Calculated properties

AgBi5Nb4O18 (No. 8) was studied in r2SCAN shifted to the HSE06 gap, where its b-axis refractive index at 589 nm equals 2.38, its 589 nm refractive index for polarization 12° off the c-axis equals 2.38 and its refractive index at 589 nm for light polarized at 12° to a equals 2.41.

Al4O9Sr3 (No. 2) was studied in r2SCAN shifted to the HSE06 gap, where its 589 nm refractive index for polarization 30° off the c-axis equals 1.66, its n (λ = 589 nm, E at 43° to b) equals 1.67 and its refractive index at 589 nm for light polarized at 40° to a equals 1.67.

Within r2SCAN+U shifted to the HSE06 gap, F7Fe4O (No. 8) is found to have a refractive index at 589 nm for light polarized at 45° to a of 1.65, a b-axis refractive index at 589 nm of 1.84 and a 589 nm refractive index for polarization 20° off the c-axis of 1.90.

Within r2SCAN+rVV10 shifted to the HSE06 gap, Cs3HoEr2S6 (C2/m) is found to have an index of refraction at 589 nm for light polarized perpendicular to the ab-plane of 2.23, a refractive index for 589 nm light polarised parallel to the a-axis of 2.30 and a b-axis refractive index at 589 nm of 2.30.

Within r2SCAN shifted to the HSE06 gap, Eu2MgO7Si2 (No. 113) is found to have a RI at 589 nm (polarization ⊥ c) of 1.80 and a n (E ∥ c, λ = 589 nm) of 1.79.

MnHfSnO6 (P42nm) was studied in r2SCAN+U shifted to the HSE06 gap, where its RI at 589 nm (polarization ⊥ c) equals 2.28 and its n (E ∥ c, λ = 589 nm) equals 2.40.

Within r2SCAN+U shifted to the HSE06 gap, CsGdNiO3 (No. 63) is found to have a refractive index for 589 nm light polarised parallel to the a-axis of 1.95, a b-axis refractive index at 589 nm of 1.84 and a n (E ∥ c, λ = 589 nm) of 1.96.

CuO6SrTe2 (No. 15) was studied in r2SCAN shifted to the HSE06 gap, where its refractive index at 589 nm for light polarized at 39° to a equals 1.83, its 589 nm refractive index for polarization 39° off the c-axis equals 1.97 and its b-axis refractive index at 589 nm equals 1.99.